| formula | symmetry | functional | T_c (μ* = 0.10, no 4f moments) [K] | T_c (μ* = 0.16, no 4f moments) [K] |
|---|---|---|---|---|
| DyPd2Ge2 | #139 | r²SCAN | 1.7 | 0.59 |
| DyNi2B2C (dysprosium nickel borocarbide) | #139 | r²SCAN | 9.2 | 4.8 |
| ErNiGa | Pnma | r²SCAN | 1.2 | 0.35 |
| HoB2 | P6/mmm | r²SCAN | 2.0 | 0.35 |
| DyRu4B4 | #142 | GGA-PBEsol | 9.0 | 4.8 |
| Ho2Au2In | #127 | r²SCAN | 1.2 | 0.41 |
| HoAuAl | #62 | r²SCAN | 1.4 | 0.44 |
| Tb4PtGa12 | #229 | r²SCAN | 0.00 | 0.00 |
| NdNiSi2 | #63 | r²SCAN | 0.79 | 0.00 |
| DyMgIn | P-62m | r²SCAN | 0.00 | 0.00 |
| Sm2Pd2In | #127 | r²SCAN | 1.0 | 0.28 |
| Ho5S7 | #12 | r²SCAN | 0.00 | 0.00 |
| NdNiP | #194 | r²SCAN | 0.89 | 0.14 |
| SmCuCd | #189 | r²SCAN | 1.3 | 0.39 |
| SmPtAs | #194 | r²SCAN | 0.00 | 0.00 |
| CsCl-type TmCd | Pm-3m | r²SCAN | 0.13 | 0.00 |
| HoNi4As2 | #136 | r²SCAN | 0.00 | 0.00 |
| HoIrSn | P-62m | r²SCAN | 4.0 | 2.1 |
| TmNi4In | #216 | r²SCAN | 0.00 | 0.00 |
| ErNi2P2 | #139 | r²SCAN | 0.00 | 0.00 |
| SmMgPd | #189 | r²SCAN | 1.9 | 0.73 |
| Pr3Zn11 | Immm | r²SCAN | 2.0 | 0.81 |
| ErPtSn | #189 | r²SCAN | 0.00 | 0.00 |
| ErNiIn | #189 | r²SCAN | 2.0 | 0.71 |
| ErCoC2 | #38 | r²SCAN | 0.00 | 0.00 |
| HoPd2Ge2 | I4/mmm | r²SCAN | 1.8 | 0.66 |
| ErCo2B2 | I4/mmm | r²SCAN | 0.00 | 0.00 |
| ErOs2Si2 | I4/mmm | r²SCAN | 0.37 | 0.00 |
| HoCo2Si2 | I4/mmm | r²SCAN | 0.00 | 0.00 |
| PrZn3 | #62 | r²SCAN | 5.4 | 3.2 |
| PrSi (praseodymium monosilicide) | #62 | r²SCAN | 0.69 | 0.00 |
| TbCd3 | P63/mmc | r²SCAN | 0.44 | 0.00 |